Calculated properties

At the revTPSS level, KSn4P3O12 (R3c) (remark: doubtful: the result may have an error that comes from the set-up or the analysis) shows a conduction-band effective mass of 1.41 m_0.
At the LDA level, K2Na2PBr (P4mm) shows an elastic stiffness c33 of 29.20 GPa, an elastic stiffness c44 of 8.28 GPa, an isotropic Poisson ratio (VRH) of 0.300, an aggregate compressional wave velocity VP of 3.822 km/s, a vt (polycrystal) of 2.044 km/s and a θD^el of 223.6 K.
At the HSE06@PBE level, SnSi4Ge5 (No. 8) ((010) biaxial strain, ε = +1.2%) shows a calculated band gap of 0.73 eV.
According to rVV10, alpha-MoO3 has a formation energy of -2.09 eV/atom. When MoO3 (Pnma) is measured, the formation enthalpy is -180.3 kcal/mol, or -1.955 eV/atom (orthorhombic MoO3 type, 298 K).